DFT results

According to r2SCAN+rVV10, CdHgTe$_2$ [Cm, monoclinic] has an elastic constant (C46) of -0.4 GPa. According to r2SCAN + spin-orbit coupling, Al$_3$CoZr$_2$ [P6$_3$/mmc, hexagonal] has a magnetic anisotropy constant of 0.075 MJ/m³, a magnetic anisotropy energy of 0.047 meV per magnetic atom, a magnetic anisotropy field of 0.63 T, a magnetic hardness parameter of 1.02, a bound on the energy product of 18 kJ/m³ and a spin magnetisation of 0.30 T.